Crystal, Case, Functional, Remark, 0 K dissociation energy [eV]
gas-phase dissociation tfac⁺ (rearranged) → CH3C(O)CHCO + CF3⁺, parent molecule: the neutral radical of the trifluoroacetylacetonato ligand, ωB97M-V//ωB97X-D3(BJ), not checked against measurements, 1.30
gas-phase dissociation Sn(OH)(OiPr)⁺ → Sn(OH) + OiPr⁺ (rearranged), -, ωB97M-V//ωB97X-D3(BJ), not checked against measurements, 0.35
reaction NbFCl2⁺(g) → NbFCl(g) + Cl⁺(g), -, ωB97M-V//ωB97X-D3(BJ), not checked against measurements, 9.15
gas-phase dissociation TiCp2Me⁺ → TiCp2⁺ + CH3, -, ωB97M-V//ωB97X-D3(BJ), not checked against measurements, 1.54